LuNi2B2C (I4/mmm), (100) surface, 5.2 Å film by r2SCAN => surface energy σ 2.5 J/m2